Within ωB97M-V//ωB97X-D3(BJ), the gas-phase dissociation BMe2I → BMe2 + I (remark: not checked against measurements) is found to have a bond dissociation energy at 0 K of 3.68 eV. Within B2GP-PLYP-D3(BJ)//ωB97X-D3(BJ), the unimolecular decomposition of SeOBr2(g) to SeBr2(g) and O(g) (remark: not checked against measurements) is found to have a bond dissociation energy at 0 K of 3.53 eV. the unimolecular decomposition of RuOCl3(g) to RuCl3(g) and O(g) was studied in PBE0-D3(BJ)//ωB97X-D3(BJ) (remark: not checked against measurements), where its bond dissociation energy at 0 K equals 4.00 eV. Within r²SCAN-D4//ωB97X-D3(BJ), the gas-phase dissociation MeOCH2CH2OMe → CH2OMe + CH2OMe (parent molecule: 1,2-dimethoxyethane) (remark: not checked against measurements) is found to have a bond dissociation energy at 0 K of 3.14 eV. the unimolecular decomposition of SiHBrI(g) to SiBrI(g) and H(g) was studied in ωB97M-V//ωB97X-D3(BJ) (remark: not checked against measurements), where its bond dissociation energy at 0 K equals 1.95 eV. Within r²SCAN-D4//ωB97X-D3(BJ), the unimolecular decomposition of GeCl2(NH2)2(g) to GeCl(NH2)2(g) and Cl(g) (remark: not checked against measurements) is found to have a bond dissociation energy at 0 K of 4.01 eV. the unimolecular decomposition of MnO2F(g) to MnOF(g) and O(g) was studied in r²SCAN-D4//ωB97X-D3(BJ) (remark: not checked against measurements; a ground state's spin is unsure), where its bond dissociation energy at 0 K equals 4.72 eV. the gas-phase dissociation SnMe2I2 → SnMe2I + I was studied in CCSD(T)//ωB97X-D3(BJ) (remark: not checked against measurements), where its bond dissociation energy at 0 K equals 2.79 eV.